compound & symmetry & functional & remark & result & measured \\
\hline
orthorhombic CuSr & Pnma, orthorhombic & DFT (r2SCAN) & - & formation energy -0.04 eV/atom & - \\
LaScSb & P4/nmm & r2SCAN+rVV10 & - & largest atomic moment 0.27 μB; magnetisation 0.01 T; size of the spin polarisation at Fermi level 37 % & - \\
Er$_{2}$NiBi$_{2}$ & R3m & DFT (PBEsol) & - & formation energy -0.76 eV/atom & - \\
trigonal MgLiI$_{3}$ & P$\bar{3}$1m, trigonal & G0W0@r2SCAN & - & computed band gap by G0W0 5.47 eV & - \\
monoclinic BeK$_{2}$Br$_{4}$ & P2$_{1}$/m, monoclinic & DFT (r2SCAN) & - & density 3.09 g/cm³; energy above competing phases 8 meV/atom; cohesive energy 3.21 eV/atom & - \\
monoclinic gallium(II) telluride & - & HSE06+D3 & - & computed least direct gap 1.56 eV; density 5.75 g/cm³; energy above competing phases -68 meV/atom & band gap = 1.7 eV (monoclinic), density = 5.44 g/cm³ (monoclinic) \\
(001) tetragonal Sn$_{2}$Pt$_{2}$Cs surface & I4/mmm, tetragonal & DFT (PBE) & - & work function 1.10 eV & - \\
(010) monoclinic BeBaS$_{2}$ surface & C2/c, monoclinic & r2SCAN+rVV10 & - & ionization energy 4.15 eV & - \\
(112) tetragonal Ni$_{2}$TbAs$_{2}$ surface & P4/nmm, tetragonal & DFT (r2SCAN) & on (112), nearest to Ni & energy of CH4's fragments side by side in r2SCAN 0.47 eV & - \\
orthorhombic Sr$_{3}$H$_{12}$B$_{2}$ & Immm, orthorhombic & DFT (r2SCAN) & - & volume 10.8 Å³/atom & - \\
orthorhombic LiKO & Cmce, orthorhombic & DFT (r2SCAN) & - & volume 15.9 Å³/atom & - \\
monoclinic InAsO$_{4}$ (indium(III) arsenate) & P2/c, monoclinic & r2SCAN+rVV10 & - & density 6.59 g/cm³; cohesive energy 4.46 eV/atom & - \\